Calculated properties

orthorhombic WMoRu$_5$Ag in Amm2, orthorhombic; PET-MAD-S 1.6 (machine-learned potential); G$_{VRH}$: 115.4 GPa; Hill Young's modulus E$_H$: 299.8 GPa; ν$_{VRH}$: 0.299; polycrystalline longitudinal elastic wave velocity v$_l$: 5.571 km/s; transverse sound velocity v$_t$ of the polycrystalline aggregate: 2.983 km/s; θ$_D$ from elastic constants: 408.7 K
orthorhombic ScIn$_3$AlN$_5$ in Imm2, orthorhombic, ε$_{biax}$ = +3% in the (001) plane, all other strains zero; PBEsol; total energy per atom referenced to zero strain: 24.04 meV atom⁻¹; mean biaxial stress (tension positive): 8.548 GPa
monoclinic Ni$_2$AuAgIn$_4$ in P2/m, monoclinic; BEEF-vdW; V/N: 21.3 Å3/atom
Ti3Pd2PtGe2Si in Amm2, +3% uniaxial strain along [001], other dimensions held; OFR2; D(E) averaged from about 0.2 eV below to about 0.2 eV above E$_F$: 0.523 states/eV per atom
tetragonal Nb$_8$Ru in I4/mmm, tetragonal, +1% [100] uniaxial strain, lateral dimensions fixed; SG4; computed energy gap: 0.00 eV
Y2RePt3Si4 in P-4m2; r2SCAN+rVV10; D(E) averaged from about 0.2 eV below to about 0.2 eV above E$_F$: 0.331 states/eV per atom
KNbO3 in P4mm, +5.4% shear strain between [110] and [001]; GW (G₀W₀@r2SCAN); computed min. direct gap: 4.592 eV
monoclinic MoCu$_3$RuNi$_3$ in Cm, monoclinic; vdW-DF (remark: doubtful: it includes the strain energy of another functional's geometry); E$_{form}$: 0.17 eV/atom
tetragonal NpPt$_2$Ge$_2$ in I4/mmm, tetragonal; MACE-MPA-0 (machine-learned potential) (remark: not the ground state); V/N: 18.6 Å3/atom
monoclinic CuPdTi$_2$ in Pm, monoclinic; PBEsol; D(E) averaged from about 0.2 eV below to about 0.2 eV above E$_F$: 1.058 states/eV per atom; average Fermi velocity: 2.513 10⁵ m/s
tetragonal SrNiO$_2$ in P4/mmm, tetragonal; LDA; magnetic moment: 0.12 Bohr magnetons per atom
cubic VFe$_3$ in Pm$\bar{3}$m, cubic; LDA; D(E) averaged from about 0.2 eV below to about 0.2 eV above E$_F$: 1.080 states/eV per atom; average Fermi velocity: 3.499 10⁵ m/s; DOS spin polarization near E$_F$: -22.88 %; G$_{VRH}$: 136.4 GPa; Hill Young's modulus E$_H$: 355.7 GPa; elastic tensor component C$_{11}$: 404.1 GPa
CuPN2 in I-42d, -1.2% biaxial strain in the (001) plane; r²SCAN; V/N: 9.4 Å3/atom
In2AlBAs4 in Amm2, on the lattice of In2AlBP4; HSE06; absorption edge at α = 10 μm⁻¹: 2.427 eV; power reflection coefficient at 589 nm: 31.15 %; n(589 nm): 3.489; imaginary refractive index (589 nm): 0.345; n(193 nm): 1.988; imaginary refractive index (193 nm): 3.074
tetragonal Sc$_2$OsAg in P4/mmm, tetragonal; SevenNet-0 (machine-learned potential); E$_{form}$: -0.45 eV/atom
tetragonal Zn$_4$NiAuGa$_2$ in P4/mmm, tetragonal; MGGAC; D(E) averaged from about 0.2 eV below to about 0.2 eV above E$_F$: 0.343 states/eV per atom